DFT results

When Ca3MgZn3 (Imm2) is calculated with SOGGA11, the density of states within about 0.2 eV of the Fermi level is 0.712 states/eV per atom. We ran HSE06@PBE on TaNbO5 (Pm) (under an applied pressure of 10 GPa) and found that its calculated smallest direct gap is 5.115 eV. When Cr2Ta2C3 (C2/m) is calculated with r²SCAN, the volume is 11 Å³ per atom. When LaAlTiO5 (C2/c) is calculated with PBEsol (remark: doubtful), the hole mass (harmonic mean over directions) is 3.339 m_e. When N2O (nitrous oxide) (Pnma) ([001], [100] shear strain component = +1.12%) is calculated with LDA, the energy relative to the unstrained cell is -8.565 meV/atom and the shear stress is 0.077 GPa. When CaSn2S3 (P-3m1) is calculated with mTASK, the calculated smallest direct gap is 1.393 eV. When In2O3 (indium oxide) (C2/m) (under an applied pressure of 15 GPa) is calculated with r²SCAN, the hole mass (harmonic mean over directions) is 1.188 m_e. When Co7Ag (Fmm2) (+1% isotropic strain within the (001) plane) is calculated with MACE-MPA-0 (machine-learned potential), the volume is 12 Å³ per atom. When CsAuBr2 (P4/nmm) is calculated with r²SCAN, the energy of formation is -1.1 eV per atom. When Ga4AlAsP4 (Imm2) is calculated with HSE06, the calculated band gap is 2.2 eV. When CuH3NBr (P21) is calculated with PBEsol, the mean distance from the Cu site to its first shell of neighbours is 1.966 Å. When Ga2InPAs2 (P3m1) (-3% isotropic strain within the (0001) plane) is calculated with r²SCAN, the volume is 23 Å³ per atom. When EuCu2Si2 (I4/mmm) (under an applied pressure of 4 GPa) is calculated with PBEsol, the volume is 15 Å³ per atom. When NbCo4Pt (F-43m) is calculated with HSE06, the density of states within about 0.2 eV of the Fermi level is 0.490 states/eV per atom, the spin polarisation near the Fermi level is -72.16 % and the largest spin moment on one atom is 2.099 μB. When ordered Si0.5Ge0.5S2 (P1) is calculated with PBEsol, the volume is 23 Å³ per atom. When K2CuAgHf2Te6 (Amm2) is calculated with HSE06, the calculated band gap is 0.4 eV.